Simulation summary

HISS predicts that interstitial H near the Si₀.₅Ge₀.₅/Si(001) heterointerface, Si₀.₅Ge₀.₅ coherent with the Si substrate (interface 1, 1.4 Å into the Si₀.₅Ge₀.₅, charge-dependent bonding: 1 Ge + 1 Si (q = +1), 1 Si (q = -1)) (remark: one site in one model; its depth differs with its charge; the same calculation in HSE06 missed its lab check) has a (+1/-1) charge transition level above the VBM of Si₀.₅Ge₀.₅ of 0.43 eV.
r2SCAN predicts that interstitial H near the interface of SiO₂ on Si₀.₅Ge₀.₅(001) strained to Si (5.6 Å from interface 1 in a-SiO₂, bonded to 1 O for q = +1 and to 1 Si for q = -1) (remark: one site in one model; its depth differs with its charge; the same calculation in HSE06 missed its lab check) has a (+1/-1) charge transition level above the VBM of Si₀.₅Ge₀.₅ of 0.13 eV.